DFT results

| Formula | Space group | Theory | Reflectance at 589 nm [%] | Refractive index at 589 nm | Extinction coefficient at 589 nm | Refractive index at 193 nm | Extinction coefficient at 193 nm |
|---|---|---|---|---|---|---|---|
| MgZr3C | No. 221 | DFT-r2SCAN | 45.64 | 3.542 | 2.331 | 1.908 | 1.862 |
| CaZn7O12 | No. 204 | DFT-PBEsol | 63.29 | 0.902 | 2.492 | 1.782 | 0.375 |